Computed values

* Sm₂Ta₂O₇Cl₂ [C2/m, monoclinic], temperature: 600 K: DFT (r2SCAN) frequency at 50% cumulative lattice thermal conductivity for 100 nm grains 80 cm-1, frequency at 90% cumulative lattice thermal conductivity for 100 nm grains 373 cm-1
* MgCoPdO₄ [Imma, orthorhombic], temperature: 600 K: r²SCAN+U frequency at 50% cumulative lattice thermal conductivity for 100 nm grains 92 cm-1, frequency at 90% cumulative lattice thermal conductivity for 100 nm grains 238 cm-1
* half-Heusler NbRuSb, temperature: 300 K: DFT (r2SCAN) frequency at 50% cumulative lattice thermal conductivity for 100 nm grains 107 cm-1, frequency at 90% cumulative lattice thermal conductivity for 100 nm grains 199 cm-1
* SrCaAs₂ [P6̄2m, hexagonal], temperature: 600 K: r²SCAN+rVV10 frequency at 50% cumulative lattice thermal conductivity for 100 nm grains 58 cm-1, frequency at 90% cumulative lattice thermal conductivity for 100 nm grains 109 cm-1
* CoSbS₃ [Pnma, orthorhombic], temperature: 300 K: DFT (r2SCAN) frequency at 50% cumulative lattice thermal conductivity for 100 nm grains 105 cm-1, frequency at 90% cumulative lattice thermal conductivity for 100 nm grains 194 cm-1
* CuGaTeSe [I2₁2₁2₁, orthorhombic], temperature: 600 K: r²SCAN+rVV10 frequency at 50% cumulative lattice thermal conductivity for 100 nm grains 42 cm-1, frequency at 90% cumulative lattice thermal conductivity for 100 nm grains 89 cm-1
* LiMg2ReN4 [Pmn21], at 300 K: DFT (r2SCAN) frequency at 50% cumulative lattice thermal conductivity for 100 nm grains 96 cm-1, frequency at 90% cumulative lattice thermal conductivity for 100 nm grains 236 cm-1
* inverse spinel cobalt gallate [Imma, orthorhombic], temperature: 600 K: r²SCAN+U frequency at 50% cumulative lattice thermal conductivity for 100 nm grains 101 cm-1, frequency at 90% cumulative lattice thermal conductivity for 100 nm grains 269 cm-1
* Hf₂TiNi₂Pd₂As₄ [Pm, monoclinic], temperature: 300 K: DFT (r2SCAN) frequency at 50% cumulative lattice thermal conductivity for 100 nm grains 56 cm-1, frequency at 90% cumulative lattice thermal conductivity for 100 nm grains 101 cm-1
* aluminogermanate sodalite Na₄Al₃Ge₃O₁₂Br, temperature: 300 K: DFT (r2SCAN) frequency at 50% cumulative lattice thermal conductivity for 100 nm grains 52 cm-1, frequency at 90% cumulative lattice thermal conductivity for 100 nm grains 154 cm-1
* MgAgAs-type hafnium nickel tin, temperature: 600 K: DFT (r2SCAN) frequency at 50% cumulative lattice thermal conductivity for 100 nm grains 89 cm-1, frequency at 90% cumulative lattice thermal conductivity for 100 nm grains 157 cm-1
* Li2Nb2SeS3 [P3m1], at 300 K: DFT (r2SCAN) frequency at 50% cumulative lattice thermal conductivity for 100 nm grains 126 cm-1, frequency at 90% cumulative lattice thermal conductivity for 100 nm grains 169 cm-1
* RbGdSe2 [R-3m], at 600 K: r²SCAN+rVV10 frequency at 50% cumulative lattice thermal conductivity for 100 nm grains 56 cm-1, frequency at 90% cumulative lattice thermal conductivity for 100 nm grains 111 cm-1
* PbNiF6 [R-3], at 300 K: r²SCAN+U frequency at 50% cumulative lattice thermal conductivity for 100 nm grains 54 cm-1, frequency at 90% cumulative lattice thermal conductivity for 100 nm grains 133 cm-1
* BaSi(BO3)2 [R-3], at 300 K: DFT (r2SCAN) frequency at 50% cumulative lattice thermal conductivity for 100 nm grains 179 cm-1, frequency at 90% cumulative lattice thermal conductivity for 100 nm grains 445 cm-1
* Li3SrMnN3 [R-3], at 600 K: DFT (r2SCAN) frequency at 50% cumulative lattice thermal conductivity for 100 nm grains 74 cm-1, frequency at 90% cumulative lattice thermal conductivity for 100 nm grains 223 cm-1